DFT results

Within DD-RSH-CAM, Ba on Sc's site in ScAl7N8 (space group Cm) (an ordered alloy) is found to have a nearest-neighbor Ba-N distance (charge state -1) of 2.36 Å and an off-center displacement of Ba (charge state -1) of 0.20 Å. The point defect Ba(B) in hexagonal boron nitride was studied in HSE06 (remark: this charge state isn't settled), where its nearest-neighbor Ba-N distance (charge state +1) equals 2.53 Å, its off-center displacement of Ba (charge state +1) equals 1.38 Å, its nearest-neighbor Ba-N distance (charge state 0) equals 2.52 Å, its off-center displacement of Ba (charge state 0) equals 1.40 Å, its nearest-neighbor Ba-N distance (charge state -1) equals 2.38 Å and its off-center displacement of Ba (charge state -1) equals 1.16 Å.